Simulation summary

rhombohedral ZnMnTe₂ in R3m by r2SCAN+rVV10 -> principal EFG component Vzz at the Zn site 0.21 ×10²¹ V/m², EFG asymmetry parameter η at the Zn site 0.05, abs(CQ) for Zn 0.605 MHz, highest-frequency Zn NQR line 0.181 MHz, principal EFG component Vzz at the Mn site -0.33 ×10²¹ V/m², EFG asymmetry parameter η at the Mn site 0.09
orthorhombic CaFeO(AsO₄) in P2₁2₁2₁ by r2SCAN+U -> principal EFG component Vzz at the Ca site -4.16 ×10²¹ V/m², EFG asymmetry parameter η at the Ca site 0.65, abs(CQ) for Ca 4.10 MHz, highest-frequency Ca NQR line 0.840 MHz, principal EFG component Vzz at the Fe site -17.8 ×10²¹ V/m², EFG asymmetry parameter η at the Fe site 0.04
cubic Y₂Pt₂S₇ in Fd3̄m by DFT-r2SCAN -> principal EFG component Vzz at the Y site -5.13 ×10²¹ V/m², EFG asymmetry parameter η at the Y site 0.00
TiCoPd in C2/m by DFT-r2SCAN -> principal EFG component Vzz at the Ti site -0.86 ×10²¹ V/m², EFG asymmetry parameter η at the Ti site 0.17, abs(CQ) for Ti 5.14 MHz, highest-frequency Ti NQR line 1.10 MHz, principal EFG component Vzz at the Co site 2.37 ×10²¹ V/m², EFG asymmetry parameter η at the Co site 0.43